trigonal ordered GaTe$_{0.5}$Se$_{0.5}$ in P3m1, 33% unlike-species pairs, P3m1 ordering
functional: PBEsol+D3(BJ)
remark: doubtful: it includes the strain energy of another functional's geometry
energy relative to the P3m1 order with 0% unlike pairs: 0.744 meV/atom